Computed values

## BaIn4Ge2 (P42/mnm)
r²SCAN results
a-axis length: 9.141 Å
unit-cell edge length c: 4.535 Å

## silver indium sulfide (C2/m)
SevenNet-l3i5 (machine-learned potential) results
bulk modulus: 51 GPa
measured: AgInS2 (chalcopyrite, I-42d): bulk modulus = 54.1 GPa

## intermetallic SrCa2Au3 (P4/mmm), (101) facet, 6.9 Å film
WC results
surface energy σ: 1.1 J m-2

## Ru3Al2Si (P2/m)
r²SCAN results
a-axis length: 4.188 Å
lattice constant b: 2.951 Å
unit-cell edge length c: 6.600 Å
crystallographic density D_x: 8.271 g cm⁻³
average nearest-neighbor distance: 2.526 Å
mean separation ⟨d⟩ between silicon and its 8 closest neighbors: 2.525 Å

## Mg3Pd4Sb (magnesium palladium antimonide) (R-3m), Va_Mg (q = 0) defect (14-fold site), 32-atom cell
HSE03 results
electronic DOS in a window of about ±0.4 eV centered on the Fermi energy: 0.273 states/eV per atom

## ordered Ba0.5Sr0.5, (10-10)-cut slab, about 11 Å thick, with Ca for the outermost Ba
GGA-PBEsol results
average nearest-neighbor distance: 4.051 Å
vertical distance between the top and bottom atoms: 8.287 Å
d_NN between a substituted site and the rest of the film: 3.928 Å

## intermetallic Pt3Au (P4/mmm)
GGA-PBEsol results
electronic DOS in a window of about ±0.4 eV centered on the Fermi energy: 1.220 states/eV per atom

## Hg1 Li2 Se4 Si1 (I-42m)
GGA-PBEsol results
volume: 24 Å3/atom

## Al1 Ge2 In1 O7 (Imma)
MACE-MPA-0 (machine-learned potential) results
Γ-point frequency of the computational cell's topmost phonon branch: 892.3 1/cm

## NaAsS2 (C2/c), (001) surface, 5.5 Å film
HSE results
surface energy σ: 0.1 J m-2

## intermetallic Ta8Ag (I4/mmm)
GGA-PBEsol results
bulk modulus: 201 GPa

## Ca2Pd3Al4Ge (calcium palladium aluminum germanide) (P-4m2), Si_Al defect (site 3 of 3), 25% Si
GGA-PBEsol results
electronic DOS in a window of about ±0.4 eV centered on the Fermi energy: 0.446 states/eV per atom